{"formula": "orthorhombic Ca3 Pd6 Sn5", "sg": "Pmmn", "xc": "r2SCAN", "ρλ along the worst axis [×10⁻¹⁶ Ω m²]": 31.9}